First-principles data

Calculations on the (11-20) surface of Co2MoSi3 (space group R3m) (7.6 Å film) with DFT-PBEsol yield a surface energy per unit area of 2.4 J/m2.
With DFT-PBEsol, we obtain for the rhombohedral PtSrBaSi(11$\bar{2}$0) surface (space group No. 160) (film thickness 8.5 Å) a surface energy per unit area of 0.7 J/m2.
With DFT-PBEsol, we obtain for the orthorhombic Sn$_2$GaAu$_2$(110) surface (space group No. 36) (film thickness 8.1 Å) a surface energy per unit area of 0.6 J/m2.
With DFT-PBEsol, we obtain for the rhombohedral AlCrF$_6$(11$\bar{2}$0) surface (space group No. 148) (film thickness 7.4 Å) a surface energy per unit area of 0.9 J/m2.
With DFT (r2SCAN), we obtain for the tetragonal Al$_4$Pd$_5$Mg(110) surface (space group No. 123) (film thickness 4.3 Å) a surface energy per unit area of 1.4 J/m2.
With DFT-PBEsol, we obtain for the (10-10) surface of Y2ZrRh3 (space group P-3m1) (4.1 Å film) a surface energy per unit area of 1.6 J/m2.
With hybrid DFT (HSE06), we obtain for the monoclinic Cu$_5$Pt$_2$(001) surface (space group No. 15) (film thickness 13.6 Å) (remark: doubtful: it includes the strain energy of another functional's geometry) a surface energy per unit area of 1.8 J/m2.
Calculations on the (110) surface of Nb2MoCo (space group Fm-3m) (8.8 Å film) with optPBE-vdW (remark: doubtful: it includes the strain energy of another functional's geometry) yield a surface energy per unit area of 2.4 J/m2.